DFT results

1. the reaction Mo(CH2CHCH2)Cp(CO)2* + H* → Mo(CH2CHCH2)(CO)2* + CpH* on Mo(110) precovered with 4.6 H per nm², 1.75 nm² cell: harmonic transition-state theory on rev-vdW-DF2 (remark: this method missed its lab check on clean surfaces' barriers; a bond is so stretched that an adsorbate may be little more than its pieces; an adsorbed state may be short-lived; the barrier may be far too high, as the path may not begin at the reactant's lowest pose; the barrier may be too low, as DFT didn't follow the whole path; DFT didn't follow the whole path; may be too fast, as any rise to the separated fragments isn't counted) 200 °C forward rate constant per site at unit coverages, log10(k/s⁻¹) -18.5, 300 °C forward rate constant per site at unit coverages, log10(k/s⁻¹) -12.9, 400 °C forward rate constant per site at unit coverages, log10(k/s⁻¹) -9.0
2. α-quartz silica [P3221], F_O-F_O, charge 0, C1 symmetry, local vibrational mode: the only one, mainly a stretch of Si-F, in a phonon gap: r²SCAN (remark: its lab check passed, but had no case like this; the structure may be metastable in r2SCAN) ω_harm 948 cm^-1, harmonic wavenumber for ²⁸Si → ³⁰Si substitution at a site 1.57 Å from the F atom of the defect 936 cm^-1
3. molecule of H2 occupying an interstice of a low-density amorphous InGaZnO4 network (mass density 5.24 g/cm³), mean over near-void sites: DD-PBE0 + transition-state theory with r²SCAN prefactors (remark: a learned potential made the glass; not checked against measurements) log10 rate constant (s⁻¹) for the lowest-barrier conversion of H2 into one metal-bound H and a hydroxyl, q = 0, T = 100 °C 4.0, log10 rate constant (s⁻¹) for the lowest-barrier conversion of H2 into one metal-bound H and a hydroxyl, q = 0, T = 250 °C 5.9, log10 rate constant (s⁻¹) for the lowest-barrier conversion of H2 into one metal-bound H and a hydroxyl, q = 0, T = 400 °C 6.9
4. otherwise H-passivated Si(001)-(2×1) surface, band of the bend of H bonded to Ge and Si (mixed with the bend of GeH bonded to two Si; the lower in wavenumber of 2 such; one mode per cell) at the reacting site after the step Cl* + H* → HCl(g) (with both atoms from the first of two neighbouring top atoms that aren't dimerised (SiH-Cl and GeH-H); each site atom also has an outer H), 2.4 nm² surface cell: r²SCAN+rVV10 (remark: the product may have lower forms) contribution of the assigned motion to the band 73 %
5. outward diffusion of N at the ferromagnetic Co(0001) surface, 2.1 × 10¹⁴ N atoms/cm², migration from the most favorable site 2.15–4.3 Å deep to the most favorable one no deeper than 2.15 Å: RPBE + harmonic transition-state theory on rescaled rev-vdW-DF2 geometries and vibrations rate constant at 200 °C expressed as log₁₀(k/s⁻¹) -1.8, rate constant at 300 °C expressed as log₁₀(k/s⁻¹) 0.8, rate constant at 400 °C expressed as log₁₀(k/s⁻¹) 2.6
6. intermediate in the aqueous cleavage of the Si-O bond of Si(CH=CH2)(OH)2-OSiH3 (a cluster model of a low-k film or a silane's monolayer) by acid hydrolysis with H3O⁺, 3 further explicit waters, etchant at 1 mol/L, associative path; at this point: adduct: B3LYP-D4/C-PCM Si–O(leaving group) distance 1.871 angstrom
7. aqueous half-reaction [VO2Cl(OH)]⁻ + H2O + H⁺ + e⁻ ⇌ [VOCl(OH)2(H2O)]⁻: ωB97M-V/SMD//B3LYP-D4 with 12 explicit outer waters (remark: the method's mean absolute error on like measurements is 0.19 V) standard half-cell reduction potential versus SHE 0.89 V
8. the second transition state in the aqueous cleavage of the Ga-O bond of Ga(OH)2(H2O)-OIn(OH)2(H2O) (a cluster model of an oxide of In, Ga, Zn or Sn, such as IGZO or ITO) by F⁻, 3 further explicit waters, etchant at 1 mol/L, a path on which the metal first binds the new group; at this point: Ga-O breaks: ωB97M-V/SMD//B3LYP-D4 Ga-O WBO (bond to leaving group) 0.12, q_IAO(central Ga) 1.33 e, leaving-oxygen IAO charge -0.88 e
9. C in place of one Sc atom 2.6 Å below the Sc-terminated ScSi(010) surface, axes c < a < b, C relaxes off the site: r²SCAN+rVV10 on rescaled rev-vdW-DF2 geometries (remark: the same calculation in rev-vdW-DF2 missed its lab check on pure metals; run without spin, though it may be magnetic; metastable, as the impurity lies lower away from the site; reference state: run without spin, though it may be magnetic; reference state: metastable, as the impurity lies lower away from the site) ΔE_seg (this site minus the equivalent site at 4.8 Å depth) -0.36 eV
10. bare monoclinic HfO2(-111), C atom (in C3H9Si; bonded to 3 H and Si; one of 3 alike) of reacted SiMe3(NHSiMe3) (split into C3H9Si (on O) and C3H10NSi (on Hf)), coverage 0.76 per nm²: PBEsol ΔSCF on r²SCAN+rVV10 geometries (remark: not checked against measurements; other products may be lower) core-level C 1s binding-energy shift (relative to C bonded to 3 H and Si in gaseous SiMe3(NHSiMe3)) -0.13 eV
11. reaction IrF(CO)3(g) → IrF(CO)2(g) + CO(g): B2GP-PLYP-D3(BJ)//ωB97X-D3(BJ) (remark: not checked against measurements) bond cleavage energy at 0 K 1.42 eV
12. clean Ru(0001) surface, C atom (bonded to H, O and C, and to 2 Ru of the surface) of intact adsorbed MeCHO, adsorption density 0.99 nm⁻²: r²SCAN on r²SCAN+rVV10 geometries (remark: at best metastable, as a reacted form is lower) Bader effective charge of carbon in the ground state 0.41 e, final-state Bader charge of C, including the core-hole charge -0.48 e, increase in the adsorbate's Bader electron population with the core hole (an overestimate of the charge transfer) 0.90